Calculated properties

polar orthorhombic (Pca21) ZrO2 with N on 3.12% of the anion sites and compensating vacancies on 1.56% of the O sites, clamped to the polar phase's (111) plane at 0% biaxial strain, in its own lowest orientation, Zr32O61N2 cell by HSE06 on r2SCAN+rVV10 geometries (remark: not checked against measurements) → HOMO offset relative to the polar Pca2_1 film, with levels aligned at the anions 0.00 eV, anion-aligned conduction band edge, with the polar Pca21 film's conduction band edge as zero 0.00 eV
bare β-Si3N4(0001), C atom (bonded to 3 H and C; 1.9 Å above the adsorbate-free surface's top heavy atom; one of 2 alike) of intact adsorbed SiH3(NiPr2), coverage 0.67 per nm² by HSE06 ΔSCF on r2SCAN+rVV10 geometries (remark: not checked against measurements; the surface is metastable, as it has a lower form; at best metastable, as a reacted form is lower) → ΔBE(C 1s) vs. C bonded to 3 H and C in SiH3(NiPr2)(g) 0.70 eV
oxygen vacancy with incorporated fluorine near the interface of amorphous HfO2 on amorphous SiO2, model 2, 1.0 Å into the amorphous HfO2 from interface 1 by HISS (remark: one site in one model; not checked against measurements) → dissociation energy for release of a free F atom, defect charge q = +1 in both initial and final states 7.19 eV, F binding energy with EF at the conduction band edge of a-HfO2 (free-atom reference, positive = bound) 5.30 eV
an N vacancy with added OH near the interface of Si3N4 on Si(001), 0.1 Å into the Si from interface 1 by HISS (remark: one site in one model; the passivant doesn't stay bonded at the defect; the same calculation in HSE06 missed its lab check) → Et − Ev (+2/0), Si 0.01 eV